monoclinic Ga2O3, beryllium–beryllium complex (Be_Ga–Be_Ga), charge -1, spin 1/2, on the Ga site with 4 O at a mean 1.84 Å and the Ga site with 4 O at a mean 1.84 Å, about Cs symmetry, nucleus: Ga with 4 O at 1.83 to 1.87 Å, 3.45 Å from the atom with the most spin, mean of 2 alike / hybrid DFT (HSE06) (remark: the isotropic part lacks core polarization) / ⁶⁹Ga principal hyperfine coupling constant (smallest in magnitude): -6.46 MHz / gallium-69 hyperfine parameter along the principal axis of second-strongest coupling: -7.66 MHz / largest-magnitude principal value of the ⁶⁹Ga hyperfine tensor: -7.82 MHz
wurtzite GaN in P63mc, Re on Ga's site, charge +2, spin 1, about C3v symmetry, nucleus: Ga with 4 N at 1.93 to 2.03 Å, 3.27 Å from the atom with the most spin, mean of 3 alike / hybrid DFT (HSE06) (remark: the isotropic part lacks core polarization) / ⁶⁹Ga principal hyperfine coupling constant (smallest in magnitude): 25.1 MHz / gallium-69 hyperfine parameter along the principal axis of second-strongest coupling: 25.3 MHz / largest-magnitude principal value of the ⁶⁹Ga hyperfine tensor: 34.7 MHz
zinc-blende GaAs in F-43m, As on Ga's site next to Ga on As's site, charge +1, spin 1/2, about Cs symmetry, nucleus: Ga with 1 Ga at 2.39 Å and 3 As at 2.45 to 2.47 Å, 2.39 Å from the atom with the most spin / hybrid DFT (HSE06) (remark: probably depends on the cell's size; sensitive to the k-mesh; rough, as it's sensitive to the k-mesh; the isotropic part lacks core polarization) / ⁶⁹Ga principal hyperfine coupling constant (smallest in magnitude): -55.4 MHz / gallium-69 hyperfine parameter along the principal axis of second-strongest coupling: -56.0 MHz / largest-magnitude principal value of the ⁶⁹Ga hyperfine tensor: -58.0 MHz